DFT results

| Crystal | Space group | Case | Theory | Remark | Result | experimental value |
|---|---|---|---|---|---|---|
| Sc3CoC4 | Immm | (100) surface, 6.8 Å film | r2SCAN | - | electronic DOS in a window of about ±0.2 eV centered on the Fermi energy 0.695 states/eV per atom | - |
| (100)-oriented tetragonal TiVO₄ surface | I4̄m2, #119 | film thickness 7.5 Å | r2SCAN | doubtful: it includes the strain energy of another functional's geometry | surface energy per unit area 0.55 J/m2 | - |
| As₂Se₃ | - | two-dimensional structure | PBEsol | - | CBM depth below vacuum 3.82 eV | - |
| HfO2 | - | (001) film, about 8 Å thick, with Ta for the outermost Hf | PBEsol | - | calculated Eg 0.18 eV | - |
| TiSn2S6 | C2/m | sheet, 2 layers | LDA | - | calculated Eg 0.34 eV | - |
| orthorhombic Ge₂N₂O | Cmc2₁, #36 | - | PBEsol | - | ΔEf -0.60 eV/atom | - |
| GaAl2Sb2As | Cm | Sn substituting for Al, 1 in 10 | TPSS | doubtful: it includes the strain energy of another functional's geometry | substitution energy E_sub 0.94 eV | - |
| monoclinic AlPSe₄ | C2, #5 | neutral Se antisite on the P site, 36-atom supercell | r2SCAN+D3(BJ) | - | avg. 1NN radial relaxation around the defect (+ outward, − inward) 0.218 Å; largest host-atom relaxation distance 0.324 Å | - |
| (112̄0)-oriented rhombohedral In₂S₃ surface | R3̄, #148 | film thickness 9.7 Å | PBE+D3 | - | calculated smallest direct gap 1.299 eV | bulk In2S3 (β, I41/amd): smallest direct gap = 2.03 eV (300 K, optical) |
| orthorhombic Li₂GeO₃ | Cmc2₁, #36 | F substituting for O (4-fold site), 1 out of 18 | r2SCAN | - | unit-cell parameter a 9.683 Å; unit cell dimension b 5.447 Å; unit-cell parameter c 4.872 Å; mean dopant-site bond length (CN = 4) 1.979 Å; lattice volume change on a per-atom basis 1.389 % | - |
| (112̄0)-oriented rhombohedral MgGeN₂ surface | R3m, #160 | film thickness 6.4 Å | LDA | - | CBM depth below vacuum 4.35 eV | - |
| phenacite-type Ge₃N₄ | - | neutral vacancy on the Ge sublattice, 28-atom supercell | PBEsol | - | calculated widest DOS gap near the Fermi level EF 1.064 eV; calculated HOMO-LUMO energy gap ΔEHL 0.000 eV | - |
| (112̄0)-oriented rhombohedral LiBiO₃ surface | R3̄c, #167 | film thickness 5.5 Å | SevenNet-0+D3(BJ) (machine-learned potential) | - | surface energy per unit area 1.16 J/m2 | - |
| KCuBi2O6 | R32 | - | SevenNet-l3i5 (machine-learned potential) | - | maximum zone-centre phonon frequency ω_max of the modelled cell 541.7 cm^-1 | - |
| rhombohedral InGaScAlO₆ | R3, #146 | - | LDA | doubtful: it includes the strain energy of another functional's geometry | ΔEf -2.75 eV/atom | - |
| Pd2InAs | Pmn21 | - | PET-MAD-S 1.6 (machine-learned potential) | - | average volume per atom 17.7 Å^3/atom | - |
| cubic Li₄Zn₄As₃P | P4̄3m, #215 | neutral vacancy on the Zn sublattice, supercell size: 24 atoms, reference: pure elements | PBE | doubtful: it includes the strain energy of another functional's geometry | ΔEf 1.85 eV | - |
| trigonal BiAlS₃ | P3m1, #156 | two-dimensional structure, 1-layer-thick film | PBE+D3(BJ) | doubtful | ionization energy 5.10 eV | - |
| Sn2GeSe6 | C2/m | sheet, 1 layer | PBE+D3(BJ) | - | ionization energy 5.78 eV | - |
| CaAl2Si2 | - | (11-20) film, about 8 Å thick, with Sr for the outermost Ca | PBE | - | ionization energy 3.47 eV | - |
| cubic Sc₄Ir₇Si₆ | Im3̄m, #229 | neutral Sc antisite on the Si site, supercell size: 34 atoms, reference: pure elements | LAK | doubtful: it includes the strain energy of another functional's geometry | ΔEf 1.23 eV | - |
| (110)-oriented tetragonal CoNiSi₂ surface | P4/mmm, #123 | film thickness 7.8 Å | PBEsol | - | surface energy per unit area 1.01 J/m2 | - |
| monoclinic FeAs₄ | C2/c, #15 | - | PBEsol | - | calculated smallest direct gap 0.284 eV | - |
| Na₂Se | - | film with its surfaces parallel to the (110) planes, ~10 Å thick, outermost Na replaced by Li | r2SCAN | - | CBM depth below vacuum 2.71 eV | - |
| (112̄0)-oriented rhombohedral InAlPSb surface | R3m, #160 | film thickness 6.3 Å | MACE-MPA-0 (machine-learned potential) | - | surface energy per unit area 0.34 J/m2 | - |
| (100)-oriented orthorhombic ordered PdGe₀.₅Si₀.₅ surface | Pmn2₁, #31 | film thickness 3.4 Å | r2SCAN | - | electronic DOS in a window of about ±0.2 eV centered on the Fermi energy 0.388 states/eV per atom | - |
| tetragonal WO₃ | P4/mmm, #123 | (001) biaxial strain, ε∥ = -1% | PBEsol | - | unit-cell parameter a 3.763 Å; unit-cell parameter c 3.815 Å | - |
| hexagonal ordered In₀.₅Al₀.₅O | P6₃/mmc, #194 | neutral vacancy on the In sublattice, supercell size: 32 atoms, reference: pure elements | MACE-MPA-0 (machine-learned potential) | - | ΔEf 0.36 eV | - |
| (001)-oriented orthorhombic Hf₂ZrC₃ surface | Immm, #71 | film thickness 4.9 Å | LDA | - | surface energy per unit area 4.18 J/m2 | - |
| GaP | - | - | LDA | - | calculated widest DOS gap near the Fermi level EF 1.503 eV; calculated HOMO-LUMO energy gap ΔEHL 1.503 eV | band gap = 2.25 eV (zincblende, indirect) |
| (112̄0)-oriented rhombohedral ordered Ga₀.₅Al₀.₅P surface | R3m, #160 | film thickness 7.7 Å | PBE | doubtful: it includes the strain energy of another functional's geometry | surface energy per unit area 0.85 J/m2 | - |
| PtNiGeSi | Pmn21 | (100) surface, 5.2 Å film | RPBE | - | WF 4.24 eV | - |